According to DFT-PBE, Mo2ReB3 [Cmcm, orthorhombic] has a magnetization M of 0.00 μB/atom. According to r²SCAN+rVV10, LiReN2 [R-3m, rhombohedral] has a magnetization M of 0.00 μB/atom.